Calculated properties

[binary-encounter-Bethe (BEB) theory on Hartree-Fock orbitals with an ωB97M-V threshold] gaseous GeFBr2, name: dibromofluorogermyl radical (remark: not checked against measurements): total electron-impact ionization cross section at 10 eV = 0.0324 Å², total electron-impact ionization cross section at 12 eV = 0.246 Å², total electron-impact ionization cross section at 15 eV = 1.76 Å², total electron-impact ionization cross section at 20 eV = 4.43 Å², total electron-impact ionization cross section at 30 eV = 7.95 Å², total electron-impact ionization cross section at 50 eV = 10.6 Å²
[binary-encounter-Bethe (BEB) theory on Hartree-Fock orbitals with an ωB97M-V threshold] gaseous RhBr(CO)3, name: bromotricarbonylrhodium (remark: not checked against measurements; Hartree-Fock's electronic state may differ from DFT's): total electron-impact ionization cross section at 10 eV = 0.166 Å², total electron-impact ionization cross section at 12 eV = 0.985 Å², total electron-impact ionization cross section at 15 eV = 2.70 Å², total electron-impact ionization cross section at 20 eV = 5.39 Å², total electron-impact ionization cross section at 30 eV = 10.3 Å², total electron-impact ionization cross section at 50 eV = 14.7 Å²
[binary-encounter-Bethe (BEB) theory on Hartree-Fock orbitals with an ωB97M-V threshold] gaseous ZnEt2(thf), name: diethyl(tetrahydrofuran)zinc (remark: not checked against measurements): total electron-impact ionization cross section at 10 eV = 0.423 Å², total electron-impact ionization cross section at 12 eV = 1.06 Å², total electron-impact ionization cross section at 15 eV = 3.14 Å², total electron-impact ionization cross section at 20 eV = 8.36 Å², total electron-impact ionization cross section at 30 eV = 16.4 Å², total electron-impact ionization cross section at 50 eV = 23.5 Å²
[binary-encounter-Bethe (BEB) theory on Hartree-Fock orbitals with an ωB97M-V threshold] gaseous GaMe2(hfac), name: (hexafluoroacetylacetonato)dimethylgallium (remark: not checked against measurements): total electron-impact ionization cross section at 10 eV = 0.0452 Å², total electron-impact ionization cross section at 12 eV = 0.360 Å², total electron-impact ionization cross section at 15 eV = 1.25 Å², total electron-impact ionization cross section at 20 eV = 4.32 Å², total electron-impact ionization cross section at 30 eV = 11.2 Å², total electron-impact ionization cross section at 50 eV = 18.8 Å²
[binary-encounter-Bethe (BEB) theory on Hartree-Fock orbitals with an ωB97M-V threshold] gaseous AlEt2Cl, name: chlorodiethylaluminium (remark: not checked against measurements): total electron-impact ionization cross section at 10 eV = 0.0883 Å², total electron-impact ionization cross section at 12 eV = 0.443 Å², total electron-impact ionization cross section at 15 eV = 2.14 Å², total electron-impact ionization cross section at 20 eV = 6.26 Å², total electron-impact ionization cross section at 30 eV = 12.0 Å², total electron-impact ionization cross section at 50 eV = 16.5 Å²
[binary-encounter-Bethe (BEB) theory on Hartree-Fock orbitals with an ωB97M-V threshold] gaseous ZnMe(OSiMe3), name: methyl(trimethylsiloxo)zinc (remark: not checked against measurements): total electron-impact ionization cross section at 10 eV = 0.108 Å², total electron-impact ionization cross section at 12 eV = 0.724 Å², total electron-impact ionization cross section at 15 eV = 2.20 Å², total electron-impact ionization cross section at 20 eV = 6.54 Å², total electron-impact ionization cross section at 30 eV = 12.6 Å², total electron-impact ionization cross section at 50 eV = 17.8 Å²
[binary-encounter-Bethe (BEB) theory on Hartree-Fock orbitals with an ωB97M-V threshold] gaseous TeOCl, name: chlorooxotellurium (remark: not checked against measurements): total electron-impact ionization cross section at 10 eV = 0.0714 Å², total electron-impact ionization cross section at 12 eV = 0.431 Å², total electron-impact ionization cross section at 15 eV = 1.38 Å², total electron-impact ionization cross section at 20 eV = 3.37 Å², total electron-impact ionization cross section at 30 eV = 6.04 Å², total electron-impact ionization cross section at 50 eV = 8.15 Å²
[binary-encounter-Bethe (BEB) theory on Hartree-Fock orbitals with an ωB97M-V threshold] gaseous InMe2(SiH3), name: dimethyl(silyl)indium (remark: not checked against measurements): total electron-impact ionization cross section at 10 eV = 0.267 Å², total electron-impact ionization cross section at 12 eV = 0.992 Å², total electron-impact ionization cross section at 15 eV = 2.59 Å², total electron-impact ionization cross section at 20 eV = 6.13 Å², total electron-impact ionization cross section at 30 eV = 10.7 Å², total electron-impact ionization cross section at 50 eV = 14.2 Å²
[binary-encounter-Bethe (BEB) theory on Hartree-Fock orbitals with an ωB97M-V threshold] gaseous SiCpMe3, name: (cyclopentadienyl)trimethylsilane (remark: not checked against measurements): total electron-impact ionization cross section at 10 eV = 0.443 Å², total electron-impact ionization cross section at 12 eV = 1.24 Å², total electron-impact ionization cross section at 15 eV = 3.15 Å², total electron-impact ionization cross section at 20 eV = 8.18 Å², total electron-impact ionization cross section at 30 eV = 15.6 Å², total electron-impact ionization cross section at 50 eV = 21.6 Å²
[binary-encounter-Bethe (BEB) theory on Hartree-Fock orbitals with an ωB97M-V threshold] gaseous MoO2Cl(NMe2), name: chloro(dimethylamido)dioxomolybdenum (remark: not checked against measurements; Hartree-Fock's electronic state may differ from DFT's): total electron-impact ionization cross section at 10 eV = 0.0412 Å², total electron-impact ionization cross section at 12 eV = 0.288 Å², total electron-impact ionization cross section at 15 eV = 1.16 Å², total electron-impact ionization cross section at 20 eV = 4.28 Å², total electron-impact ionization cross section at 30 eV = 9.47 Å², total electron-impact ionization cross section at 50 eV = 14.3 Å²
[binary-encounter-Bethe (BEB) theory on Hartree-Fock orbitals with an ωB97M-V threshold] gaseous Ga(OEt), name: ethoxogallium (remark: not checked against measurements): total electron-impact ionization cross section at 10 eV = 0.139 Å², total electron-impact ionization cross section at 12 eV = 0.563 Å², total electron-impact ionization cross section at 15 eV = 1.55 Å², total electron-impact ionization cross section at 20 eV = 3.60 Å², total electron-impact ionization cross section at 30 eV = 6.60 Å², total electron-impact ionization cross section at 50 eV = 9.24 Å²
[binary-encounter-Bethe (BEB) theory on Hartree-Fock orbitals with an ωB97M-V threshold] gaseous SiH2(NHtBu)2, name: bis(tert-butylamino)silane (BTBAS) (remark: not checked against measurements): total electron-impact ionization cross section at 10 eV = 0.262 Å², total electron-impact ionization cross section at 12 eV = 0.786 Å², total electron-impact ionization cross section at 15 eV = 2.87 Å², total electron-impact ionization cross section at 20 eV = 9.14 Å², total electron-impact ionization cross section at 30 eV = 18.8 Å², total electron-impact ionization cross section at 50 eV = 27.0 Å²
[binary-encounter-Bethe (BEB) theory on Hartree-Fock orbitals with an ωB97M-V threshold] gaseous Ga(NH2), name: amidogallium (remark: not checked against measurements): total electron-impact ionization cross section at 10 eV = 0.165 Å², total electron-impact ionization cross section at 12 eV = 0.744 Å², total electron-impact ionization cross section at 15 eV = 1.56 Å², total electron-impact ionization cross section at 20 eV = 2.83 Å², total electron-impact ionization cross section at 30 eV = 4.41 Å², total electron-impact ionization cross section at 50 eV = 5.65 Å²
[binary-encounter-Bethe (BEB) theory on Hartree-Fock orbitals with an ωB97M-V threshold] gaseous IrO2I2, name: diiododioxoiridium (remark: not checked against measurements; its ionization threshold is unsure; Hartree-Fock's electronic state may differ from DFT's): total electron-impact ionization cross section at 10 eV = 0.0729 Å², total electron-impact ionization cross section at 12 eV = 1.08 Å², total electron-impact ionization cross section at 15 eV = 3.24 Å², total electron-impact ionization cross section at 20 eV = 6.80 Å², total electron-impact ionization cross section at 30 eV = 11.6 Å², total electron-impact ionization cross section at 50 eV = 15.3 Å²
[binary-encounter-Bethe (BEB) theory on Hartree-Fock orbitals with an ωB97M-V threshold] gaseous WF2, name: tungsten difluoride (remark: not checked against measurements; Hartree-Fock's electronic state may differ from DFT's; a ground state's spin is unsure): total electron-impact ionization cross section at 10 eV = 0.132 Å², total electron-impact ionization cross section at 12 eV = 0.508 Å², total electron-impact ionization cross section at 15 eV = 1.20 Å², total electron-impact ionization cross section at 20 eV = 2.23 Å², total electron-impact ionization cross section at 30 eV = 4.09 Å², total electron-impact ionization cross section at 50 eV = 5.67 Å²
[binary-encounter-Bethe (BEB) theory on Hartree-Fock orbitals with an ωB97M-V threshold] gaseous ZnEt(iBu), name: ethyl(isobutyl)zinc (remark: not checked against measurements): total electron-impact ionization cross section at 10 eV = 0.267 Å², total electron-impact ionization cross section at 12 eV = 0.754 Å², total electron-impact ionization cross section at 15 eV = 2.48 Å², total electron-impact ionization cross section at 20 eV = 6.68 Å², total electron-impact ionization cross section at 30 eV = 12.8 Å², total electron-impact ionization cross section at 50 eV = 18.0 Å²